WSSe (P-3m1), sheet, 5L
functional: PBE+D3(BJ)
cleavage energy: 0.6 J m⁻²

SnSSe (C2/m), sheet, 1 layer
functional: PET-OMat-S+D3(BJ) (machine-learned potential)
cleavage energy: 0.3 J m⁻²

ordered W0.75Mo0.25S1.5Se0.5 (Cm), sheet, thickness 1 layer
functional: PBE+D3(BJ)
cleavage energy: 0.5 J m⁻²

ordered Sb2Se0.5S0.5Te2 (Pm), sheet, 2L
functional: LDA
cleavage energy: 0.3 J m⁻²

Ga2SeS (P3m1), sheet, 1 layer
functional: PBE+D3(BJ)
cleavage energy: 0.3 J m⁻²

C (R-3m), sheet, 3 layers
functional: PBE+D2
cleavage energy: 0.4 J m⁻²

CdI2O6 (P212121), sheet, 2 layers
functional: PBE+D3(BJ)
remark: doubtful
cleavage energy: 0.9 J m⁻²

3R-MoSSe (R3m), sheet, 2 layers
functional: r²SCAN+rVV10
cleavage energy: 0.4 J m⁻²